Computed values

oxygen vacancy with 2 incorporated fluorine atoms near the interface of monoclinic HfO₂(001) on amorphous SiO₂, 2.5 Å from interface 1, on the monoclinic HfO₂ side by TASK (remark: one site in one model; the same calculation in HSE06 missed its lab check) → (+1/0) charge transition level above the VBM of monoclinic HfO₂ 0.27 eV